| compound | case | functional | remark | result |
|---|---|---|---|---|
| pristine W(110) | reaction Y(MeCp)3 → C18H20Y* + H* (by C-H scission; Y(MeCp)3 = tris(methylcyclopentadienyl)yttrium) at a full inhibitor layer of aniline (bound by aniline → C6H6N* + ½ H2; 2.7 per nm²), less one molecule per cell,, 1.48 nm² supercell | optB88-vdW//r²SCAN+rVV10 | not checked against measurements | reaction energy (from the separated reactants to the adsorbed products) -1.76 eV |
| clean TiN(100) | reaction ZrCl4 → ZrCl3* + Cl* at a full inhibitor layer of aniline (bound by aniline → C6H6N* + ½ H2; 4.5 per nm²), less one molecule per cell,, 1.78 nm² supercell, gas pressure 10 Pa | transition-state theory on r²SCAN+rVV10 | not checked against measurements; an unconfirmed saddle; its electronic state is in doubt; with estimated vibrations | log10 of the prefactor of the reaction from the adsorbed state in s⁻¹ (250 °C) 13.1 |
| amorphous HfO2 with 6.7 OH per nm² | H2O adsorbed on a full inhibitor layer of acetic acid (bound by AcOH + OH* → C2H3O2* + H2O; 6.7 per nm²), 1.19 nm² cell, gas at 10 Pa | transition-state theory on ωB97M-V//r²SCAN+rVV10 | r2SCAN+rVV10 missed its lab check on layers' densities and losses; one patch of a glass that a learned potential made | log10 of the equilibrium fractional coverage by the intact molecule, ignoring reactions (250 °C) -6.6 |
| pristine Cu(111) | reaction Ru(tmm)(CO)3 → Ru(tmm)(CO)2* + CO* (Ru(tmm)(CO)3 = tricarbonyl(trimethylenemethane)ruthenium) at a full inhibitor layer of p-toluidine (bound by toluidine → C7H8N* + ½ H2; 4.0 per nm²), less one molecule per cell,, 1.48 nm² supercell, gas pressure 10 Pa | transition-state theory on rev-vdW-DF2//r²SCAN+rVV10 | not checked against measurements; from a constrained structure, not a true saddle; the inhibitors move aside, over an unknown barrier; the product can fall back, so it assumes a further step that takes 1 s; the top may be a constrained point on the way into the layer; with estimated vibrations | log10 of the net rate per site in s⁻¹, ignoring competing reactions (150 °C) -8.8; log10 of the net rate per site in s⁻¹, ignoring competing reactions (250 °C) -9.6; log10 of the net rate per site in s⁻¹, ignoring competing reactions (350 °C) -10.2 |
| pristine Ru(0001) | reaction [C6H8]H* + RuO4 → [C6H8]ORuO2(OH)* at a full inhibitor layer of 1-hexyne (bound by BuCCH → C6H9* + ½ H2; 6.3 per nm²), 1.57 nm² supercell | rev-vdW-DF2//r²SCAN+rVV10 | not checked against measurements; an unconfirmed saddle | transition-state energy (relative to the separated reactants) 0.51 eV |
| pristine Rh(111) | tricarbonyl(trimethylenemethane)ruthenium adsorbed on a full inhibitor layer of (dimethylamino)trimethylsilane (bound by SiMe3(NMe2) → SiC5H14N* + ½ H2; 2.0 per nm²), less one molecule per cell,, 0.99 nm² supercell | transition-state theory on r²SCAN+rVV10 | not checked against measurements; crowded by its periodic images; r2SCAN+rVV10's magnetism here may be an artefact; the inhibitors move aside, over an unknown barrier; with estimated vibrations | Arrhenius activation energy of molecular desorption (250 °C) 3.58 eV; log10 of the prefactor of molecular desorption in s⁻¹ (250 °C) 19.3; log10 of the rate constant of molecular desorption in s⁻¹ (150 °C) -23.3; log10 of the rate constant of molecular desorption in s⁻¹ (250 °C) -15.2; log10 of the rate constant of molecular desorption in s⁻¹ (350 °C) -9.6 |
| methylated amorphous SiO2 (a model of SiOCH), with 2.8 Si-CH3 and 1.4 OH per nm², carrying the product of O-H* + MoCp2H2 → O-MoH2(C5H5)* + CpH | reaction MoH2(C5H5)* + H2 → MoH3(C5H5)* + H* (with that H on an atom that held the fragment), 1.45 nm² supercell | r²SCAN+rVV10 | one patch of a glass that a learned potential made; the slab may have a lower form | length of the new H-O bond in the product 0.96 Å; length of the new Mo-H bond in the product 1.75 Å |
| Si3N4 (amorphous, 4.3 F and 4.3 NH per nm² of surface) | tetrakis(ethylmethylamido)hafnium adsorbed, 1.16 nm² supercell | ωB97M-V//r²SCAN+rVV10 | not checked against measurements; crowded by its periodic images; one patch of a glass that a learned potential made; the slab has a lower form | molecular adsorption energy (negative if bound) -1.51 eV |
| bare Co(0001) | MoCl5 adsorbed on a full inhibitor layer of butanal (bound by butanal → C4H7O* + ½ H2; 6.1 per nm²), 1.47 nm² cell, gas at 10 Pa | transition-state theory on optB88-vdW//r²SCAN+rVV10 | not checked against measurements; the adsorbed precursor is ionized, so this holds only at about one per cell; with estimated vibrations | log10 of the equilibrium fractional coverage by the intact molecule, ignoring reactions (400 °C) -5.8 |